crystal; space group; case; method; result
BiZr8; I4/mmm; (001) facet, film 8.4 angstroms in thickness; HSE06; electronic DOS in a window of about ±0.2 eV centered on the Fermi energy 0.925 states/eV per atom
RuEu2H6; Fm-3m; (110) facet, film 10.4 angstroms in thickness; r2SCAN; largest atomic spin magnetic moment 6.569 μB